DFT results

Q: What does transition-state theory on PBEsol with r2SCAN+rVV10's prefactor give for a lone Co adatom on 1.5% biaxially compressed Cu(110) (remark: not checked against measurements; the prefactor is assumed, and may be tenfold off)?
A: The rate per path of exchange with a surface atom (25 °C) is 1e+07 s⁻¹, the rate per path of exchange with a surface atom (100 °C) is 1.3e+08 s⁻¹, the rate per path of exchange with a surface atom (250 °C) is 2.3e+09 s⁻¹ and the rate per path of exchange with a surface atom (400 °C) is 1.1e+10 s⁻¹.

Q: What does transition-state theory on RPBE with r2SCAN+rVV10's prefactor give for a single Co adatom on the Ta(110) surface whose outermost layer is one-quarter Ga (remark: not checked against measurements; the added element's arrangement is assumed; the prefactor is assumed, and may be tenfold off)?
A: The rate per path of exchange with a surface atom (25 °C) is 430 s⁻¹, the rate per path of exchange with a surface atom (100 °C) is 49000 s⁻¹, the rate per path of exchange with a surface atom (250 °C) is 1.1e+07 s⁻¹ and the rate per path of exchange with a surface atom (400 °C) is 2.1e+08 s⁻¹.

Q: What does transition-state theory on r2SCAN+rVV10 give for a single Cu adatom on the Al(111) surface whose outermost layer is one-quarter Mg (remark: not checked against measurements; the added element's arrangement is assumed; the prefactor is assumed, and may be tenfold off)?
A: The rate per path of exchange with a surface atom (25 °C) is 8.9e+06 s⁻¹, the rate per path of exchange with a surface atom (100 °C) is 1.2e+08 s⁻¹, the rate per path of exchange with a surface atom (250 °C) is 2.3e+09 s⁻¹ and the rate per path of exchange with a surface atom (400 °C) is 1.2e+10 s⁻¹.

Task: estimate the transition-state theory on RPBE with PBEsol's prefactor result for a single tungsten atom on the (110) face of rhodium (remark: the same calculation in r2SCAN+rVV10 missed its lab check on barriers; the adatom is metastable, as it's lower once it enters or rearranges the surface).
Answer: rate per path of exchange with a surface atom (25 °C) 320000 s⁻¹, rate per path of exchange with a surface atom (100 °C) 7.5e+06 s⁻¹, rate per path of exchange with a surface atom (250 °C) 2.7e+08 s⁻¹ and rate per path of exchange with a surface atom (400 °C) 1.9e+09 s⁻¹